Calculated properties

1. homogeneous gas-phase protolytic reaction between AlH2Cl and H2 producing AlH3 and HCl: collision-limit rate theory on PW6B95-D3(BJ)//ωB97X-D3(BJ) (remark: the same calculation in ωB97M-V missed its lab check on rates; no saddle was found, and the real rate may be far lower) common logarithm of an upper bound on the second-order rate coefficient in cm³ molecule⁻¹ s⁻¹ at 100 °C in the infinite-pressure limit -30.2, common logarithm of an upper bound on the second-order rate coefficient in cm³ molecule⁻¹ s⁻¹ at 200 °C in the infinite-pressure limit -25.6, common logarithm of an upper bound on the second-order rate coefficient in cm³ molecule⁻¹ s⁻¹ at 300 °C in the infinite-pressure limit -22.7, common logarithm of an upper bound on the second-order rate coefficient in cm³ molecule⁻¹ s⁻¹ at 400 °C in the infinite-pressure limit -20.6
2. the gas-phase ligand exchange ZrH2Cl2 + BH3 → ZrH3Cl + BH2Cl: collision-limit rate theory on r2SCAN-D4//ωB97X-D3(BJ) (remark: not checked against measurements; no saddle was found, and the real rate may be far lower; the pair may be trapped as a complex) common logarithm of an upper bound on the second-order rate coefficient in cm³ molecule⁻¹ s⁻¹ at 100 °C in the infinite-pressure limit -26.1, common logarithm of an upper bound on the second-order rate coefficient in cm³ molecule⁻¹ s⁻¹ at 200 °C in the infinite-pressure limit -22.4, common logarithm of an upper bound on the second-order rate coefficient in cm³ molecule⁻¹ s⁻¹ at 300 °C in the infinite-pressure limit -20.0, common logarithm of an upper bound on the second-order rate coefficient in cm³ molecule⁻¹ s⁻¹ at 400 °C in the infinite-pressure limit -18.3
3. gas-phase protolytic ligand exchange between ZrF4 and (CH3)3CNH2 forming Zr((CH3)3CNH)F3 and HF: collision-limit rate theory on PBE0-D3(BJ)//ωB97X-D3(BJ) (remark: the same calculation in ωB97M-V missed its lab check on rates; no saddle was found, and the real rate may be far lower) common logarithm of an upper bound on the second-order rate coefficient in cm³ molecule⁻¹ s⁻¹ at 100 °C in the infinite-pressure limit -23.2, common logarithm of an upper bound on the second-order rate coefficient in cm³ molecule⁻¹ s⁻¹ at 200 °C in the infinite-pressure limit -20.4, common logarithm of an upper bound on the second-order rate coefficient in cm³ molecule⁻¹ s⁻¹ at 300 °C in the infinite-pressure limit -18.7, common logarithm of an upper bound on the second-order rate coefficient in cm³ molecule⁻¹ s⁻¹ at 400 °C in the infinite-pressure limit -17.4
4. homogeneous gas reaction in which SnCl2 and Ga(CH3)3 swap ligands to yield Sn(CH3)Cl and Ga(CH3)2Cl: collision-limit rate theory on CCSD(T)//ωB97X-D3(BJ) (remark: not checked against measurements; no saddle was found, and the real rate may be far lower) common logarithm of an upper bound on the second-order rate coefficient in cm³ molecule⁻¹ s⁻¹ at 100 °C in the infinite-pressure limit -10.1, common logarithm of an upper bound on the second-order rate coefficient in cm³ molecule⁻¹ s⁻¹ at 200 °C in the infinite-pressure limit -9.9, common logarithm of an upper bound on the second-order rate coefficient in cm³ molecule⁻¹ s⁻¹ at 300 °C in the infinite-pressure limit -9.8, common logarithm of an upper bound on the second-order rate coefficient in cm³ molecule⁻¹ s⁻¹ at 400 °C in the infinite-pressure limit -9.7
5. gas-phase ligand exchange MoHCp(CO)3 + Al(CH3)3 → MoH(CH3)(CO)3 + Al(CH3)2Cp: collision-limit rate theory on ωB97M-V//ωB97X-D3(BJ) (remark: not checked against measurements; no saddle was found, and the real rate may be far lower) common logarithm of an upper bound on the second-order rate coefficient in cm³ molecule⁻¹ s⁻¹ at 100 °C in the infinite-pressure limit -44.0, common logarithm of an upper bound on the second-order rate coefficient in cm³ molecule⁻¹ s⁻¹ at 200 °C in the infinite-pressure limit -36.3, common logarithm of an upper bound on the second-order rate coefficient in cm³ molecule⁻¹ s⁻¹ at 300 °C in the infinite-pressure limit -31.3, common logarithm of an upper bound on the second-order rate coefficient in cm³ molecule⁻¹ s⁻¹ at 400 °C in the infinite-pressure limit -27.7
6. homogeneous gas reaction in which TaH2(CH3)Cl2 and AlH3 swap ligands to yield TaH3Cl2 and AlH2(CH3): collision-limit rate theory on PW6B95-D3(BJ)//ωB97X-D3(BJ) (remark: not checked against measurements; no saddle was found, and the real rate may be far lower; the pair may be trapped as a complex) common logarithm of an upper bound on the second-order rate coefficient in cm³ molecule⁻¹ s⁻¹ at 100 °C in the infinite-pressure limit -9.4, common logarithm of an upper bound on the second-order rate coefficient in cm³ molecule⁻¹ s⁻¹ at 200 °C in the infinite-pressure limit -9.3, common logarithm of an upper bound on the second-order rate coefficient in cm³ molecule⁻¹ s⁻¹ at 300 °C in the infinite-pressure limit -9.3, common logarithm of an upper bound on the second-order rate coefficient in cm³ molecule⁻¹ s⁻¹ at 400 °C in the infinite-pressure limit -9.3
7. gas-phase oxidative addition MoHCp(CO)2 + HCl → MoH2CpCl(CO)2: collision theory for hard spheres 5 Å across (remark: not checked against measurements; no saddle was found, and the real rate may be far lower; may be far slower at low pressure) common logarithm of an upper bound on the second-order rate coefficient in cm³ molecule⁻¹ s⁻¹ at 100 °C in the infinite-pressure limit -9.4, common logarithm of an upper bound on the second-order rate coefficient in cm³ molecule⁻¹ s⁻¹ at 200 °C in the infinite-pressure limit -9.4, common logarithm of an upper bound on the second-order rate coefficient in cm³ molecule⁻¹ s⁻¹ at 300 °C in the infinite-pressure limit -9.3, common logarithm of an upper bound on the second-order rate coefficient in cm³ molecule⁻¹ s⁻¹ at 400 °C in the infinite-pressure limit -9.3
8. the gas-phase protolysis CoCl2 + CH3CH(CH3)OH → Co(CH3CH(CH3)O)Cl + HCl: collision-limit rate theory on ωB97M-V//ωB97X-D3(BJ) (remark: this method missed its lab check on rates; no saddle was found, and the real rate may be far lower) common logarithm of an upper bound on the second-order rate coefficient in cm³ molecule⁻¹ s⁻¹ at 100 °C in the infinite-pressure limit -17.8, common logarithm of an upper bound on the second-order rate coefficient in cm³ molecule⁻¹ s⁻¹ at 200 °C in the infinite-pressure limit -16.1, common logarithm of an upper bound on the second-order rate coefficient in cm³ molecule⁻¹ s⁻¹ at 300 °C in the infinite-pressure limit -15.0, common logarithm of an upper bound on the second-order rate coefficient in cm³ molecule⁻¹ s⁻¹ at 400 °C in the infinite-pressure limit -14.2